DFT results

CoCrSi2 (1 0 0) surface in P21, No. 4, 13.7 Å thick layer by MACE-MPA-0 (machine-learned potential) → surface energy 2.39 J/m²
RuIr2Si6 in I4/mmm, No. 139 by rVV10 → density of states within about 0.2 eV of the Fermi level 0.465 states/eV per atom
Zr4C3N in Pm-3m by r2SCAN → formation energy -1.33 eV per atom
SnBiSbTe4 in R3m, sheet, 1 layer by rVV10 → hole mass (harmonic mean over directions) 0.190 m_e
PbMg2I3Br3 in Pm by PET-OMat-S+D3(BJ) (machine-learned potential) → formation energy -1.37 eV per atom
MgGdGa in P-62m, No. 189, silicon substitutional on gallium (next to 6 Gd and 3 Mg), 11.1% Si-doped by PBEsol (remark: doubtful) → density of states within about 0.4 eV of the Fermi level 0.652 states/eV per atom, spin polarisation near the Fermi level -34.93 %
In9AlGa2As12 in Cm, No. 8 by PBE+D3(BJ) → volume 27.3 Å³ per atom
Cu2NiSn (1 0 0) surface in Ama2, No. 40, 8.6 Å thick layer by MACE-MPA-0 (machine-learned potential) → surface energy 0.98 J/m²
Sn3SeTe2 (10-10) surface in P-3m1, No. 164, 11.3 Å thick layer by PBEsol → surface energy 0.41 J/m²
diantimony triselenide (Sb2Se3) in Pnma, No. 62, 2D form, 1 monolayer by r2SCAN+D4 → electron affinity 4.29 eV; vs expt.: Sb2Se3 (Pnma): electron affinity = 4.15 eV
In6Te2Se3S in Cm, No. 8, 2D form, 1 monolayer by PBE+D3 (remark: doubtful) → electron affinity 4.04 eV
zirconium disulphide (ZrS2) in P-3m1, No. 164, 2D form, 1 monolayer by LDA → cleavage energy 0.21 J/m²
3R-moly disulfide, 2D form, 4 layers thick by HSE06@PBE (remark: doubtful) → electron affinity 4.07 eV; vs expt.: MoS2 (P63/mmc): electron affinity = 4 eV
Ru4Rh in P63/mmc, No. 194 by PBEsol → density of states within about 0.4 eV of the Fermi level 0.973 states/eV per atom
NaTl-type NaIn (0 0 1) surface, 9.3 Å thick layer by PET-OMAD-S (machine-learned potential) → surface energy 0.47 J/m²
CaAgAs (11-20) surface in P63/mmc, No. 194, 6.6 Å thick layer by PET-MAD-S 1.6 (machine-learned potential) → surface energy 0.94 J/m²
ordered CdTe0.75S0.25 in P-43m, No. 215 by RPBE → volume 35.0 Å³ per atom
LaCo2Ge2 (1 0 0) surface in I4/mmm, No. 139, 8.0 Å thick layer by r2SCAN → density of states within about 0.2 eV of the Fermi level 0.619 states/eV per atom
BaSrHfZrO6 (1 0 0) surface in I-4, No. 82, 5.9 Å thick layer by PBEsol → calculated band gap 3.59 eV
TaSeTe in R3m, sheet, 3 layers by PBE+D3(BJ) → cleavage energy 0.65 J/m²
Cs2Mg2BrCl2I3 in Pm, No. 6 by PBE0@PBE → calculated band gap 5.56 eV
ordered Ge0.5Sn0.5O2 in P21/c, No. 14 by HSE06@PBE → calculated band gap 2.47 eV
Ti2Cl3Br3, Pb substituting for Ti in a sheet, 1 in 8 by r2SCAN+rVV10 → net spin moment of the cell 6 μB, largest spin moment on one atom 0.811 μB
B6P5As in Cm, C substituting for P (site 4 of 5), 1 in 15 by r2SCAN → lattice constant a 10.63 Å, lattice constant b 3.204 Å, lattice constant c 9.076 Å, mean distance from the doped site to its 4 nearest neighbours 1.712 Å, change in volume per atom -2.669 %